Calculated properties

Y:ZrO2 in the antipolar Pbca phase, 6.25 cation% Y, with compensating V_O on 1.56% of O sites, in-plane lattice fixed to the polar phase's (111) plane at +2% biaxial strain, most stable orientation of this phase, one Zr30Y2O63 special quasirandom structure by r2SCAN meta-GGA (remark: not checked against measurements) → ΔE relative to the polar Pca2_1 film 1.0 meV per formula unit
polar orthorhombic (Pca21) Hf0.5Zr0.5O2 with Sc on 6.25% of the cation sites and compensating vacancies on 1.56% of the O sites, clamped to the polar phase's (111) plane at -1% biaxial strain, in its own lowest orientation, one quasi-random Hf15Zr15Sc2O63 cell by r2SCAN meta-GGA (remark: not checked against measurements) → ΔE relative to the polar Pca2_1 film -0.6 meV per formula unit
P21/c phase of HfO2, epitaxially strained to the (111) plane of the polar phase at +3% biaxial strain, in its own lowest-energy orientation by HSE06 on r2SCAN+rVV10 geometries (remark: not checked against measurements) → ΔE relative to the polar Pca2_1 film -43.6 meV per formula unit
Mg:ZrO2 in the antipolar Pbca phase, 3.12 cation% Mg, with compensating V_O on 1.56% of O sites, in-plane lattice fixed to the polar phase's (001) plane at +2% biaxial strain, most stable orientation of this phase, one Zr31MgO63 special quasirandom structure by HSE06 on r2SCAN+rVV10 geometries (remark: not checked against measurements) → ΔE relative to the polar Pca2_1 film -9.2 meV per formula unit